Computed values

formula  system  theory  remark  result
gaseous EtC≡CEt⁺  doublet, cation of: 3-hexyne  ωB97X-D3(BJ)  -  ZPE 3.790 eV
gaseous MoO2ClI  name: chloroiododioxomolybdenum  ωB97X-D3(BJ)  -  ZPE 0.246 eV; lowest harmonic vibrational wavenumber 93 cm^-1; highest harmonic frequency ω_max 1108 cm^-1
gaseous SiHFI⁻  singlet, anion of: fluoroiodosilyl radical  ωB97X-D3(BJ)  -  ZPE 0.285 eV
gaseous Ru(PF3)3  name: tris(trifluorophosphine)ruthenium  ωB97X-D3(BJ)  a ground state's spin is unsure  ZPE 0.892 eV
gaseous WF6⁺  doublet, cation of: tungsten hexafluoride  ωB97X-D3(BJ)  -  ZPE 0.375 eV; lowest harmonic vibrational wavenumber 86 cm^-1; highest harmonic frequency ω_max 845 cm^-1
gaseous WClBr4  name: tetrabromochlorotungsten  ωB97X-D3(BJ)  -  ZPE 0.137 eV; lowest harmonic vibrational wavenumber 26 cm^-1; highest harmonic frequency ω_max 436 cm^-1
gaseous Zr(NEtMe)2  name: bis(ethylmethylamido)zirconium  ωB97X-D3(BJ)  a ground state's spin is unsure  ZPE 6.007 eV
gaseous ReO3⁻  singlet, anion of: rhenium trioxide  ωB97X-D3(BJ)  -  ZPE 0.231 eV
gaseous Hf(OH)4  name: tetrahydroxohafnium  ωB97X-D3(BJ)  -  ZPE 1.313 eV
gaseous CrOCl4  name: tetrachlorooxochromium  ωB97X-D3(BJ)  -  ZPE 0.256 eV; lowest harmonic vibrational wavenumber 54 cm^-1; highest harmonic frequency ω_max 1207 cm^-1
gaseous Zn(OSiH3)  name: (siloxo)zinc  ωB97X-D3(BJ)  -  ZPE 0.787 eV; lowest harmonic vibrational wavenumber 42 cm^-1; highest harmonic frequency ω_max 2232 cm^-1
gaseous LaCl2(SMe)⁻  doublet, anion of: dichloro(methanethiolato)lanthanum  ωB97X-D3(BJ)  -  ZPE 1.094 eV; lowest harmonic vibrational wavenumber 38 cm^-1; highest harmonic frequency ω_max 3147 cm^-1
gaseous POCl2⁻  singlet, anion of: dichlorooxophosphorus  ωB97X-D3(BJ)  -  ZPE 0.168 eV
gaseous GeH3(vinyl)  name: vinylgermane  ωB97X-D3(BJ)  -  ZPE 1.796 eV
gaseous Mo(NtBu)F⁻  triplet, anion of: (tert-butylimido)fluoromolybdenum  ωB97X-D3(BJ)  -  ZPE 3.479 eV
gaseous Mo(CF3)F5⁺  doublet, rearranged, cation of: pentafluoro(trifluoromethyl)molybdenum  ωB97X-D3(BJ)  -  ZPE 0.749 eV
gaseous SeCl(SH)  name: chloro(sulfanyl)selenium  ωB97X-D3(BJ)  -  ZPE 0.311 eV
gaseous SiMe2Cl2⁻  doublet, anion of: dichlorodimethylsilane  ωB97X-D3(BJ)  the ion is at best metastable  ZPE 2.066 eV
gaseous W(tBu)Cl5  name: (tert-butyl)pentachlorotungsten  ωB97X-D3(BJ)  -  ZPE 3.549 eV
gaseous SiF(NH2)  name: amidofluorosilicon  ωB97X-D3(BJ)  -  ZPE 0.783 eV; lowest harmonic vibrational wavenumber 316 cm^-1; highest harmonic frequency ω_max 3693 cm^-1
gaseous Mo(CO)4(N2)⁺  doublet, cation of: tetracarbonyl(dinitrogen)molybdenum  ωB97X-D3(BJ)  -  ZPE 1.103 eV
gaseous GeF3Cl⁺  doublet, cation of: chlorotrifluorogermane  ωB97X-D3(BJ)  -  ZPE 0.227 eV; lowest harmonic vibrational wavenumber 85 cm^-1; highest harmonic frequency ω_max 866 cm^-1
gaseous WO2(OMe)2⁺  doublet, cation of: dimethoxodioxotungsten  ωB97X-D3(BJ)  -  ZPE 2.450 eV
gaseous SbHBr⁻  singlet, anion of: bromohydridoantimony  ωB97X-D3(BJ)  -  ZPE 0.167 eV
gaseous Pt(CO)3(PH3)⁺  doublet, cation of: tricarbonyl(phosphine)platinum  ωB97X-D3(BJ)  -  ZPE 1.409 eV
gaseous SnCl2(AsH3)⁻  doublet, in loosely held pieces, anion of: (arsine)dichlorotin  ωB97X-D3(BJ)  -  ZPE 0.680 eV; lowest harmonic vibrational wavenumber 32 cm^-1; highest harmonic frequency ω_max 2300 cm^-1
gaseous MoHCl4  name: tetrachlorohydridomolybdenum  ωB97X-D3(BJ)  -  ZPE 0.367 eV; lowest harmonic vibrational wavenumber 14 cm^-1; highest harmonic frequency ω_max 2136 cm^-1
gaseous CrCp⁻  septet, anion of: (cyclopentadienyl)chromium  ωB97X-D3(BJ)  -  ZPE 2.224 eV
gaseous SnMe(SiH3)  name: methyl(silyl)tin  ωB97X-D3(BJ)  -  ZPE 1.614 eV
gaseous Ta(CF3)F4⁺  doublet, cation of: tetrafluoro(trifluoromethyl)tantalum  ωB97X-D3(BJ)  -  ZPE 0.614 eV
gaseous Rh(hfac)(C2H4)⁻  doublet, anion of: (ethylene)(hexafluoroacetylacetonato)rhodium  ωB97X-D3(BJ)  -  ZPE 3.241 eV
gaseous Ta(tBu)F4  name: (tert-butyl)tetrafluorotantalum  ωB97X-D3(BJ)  -  ZPE 3.554 eV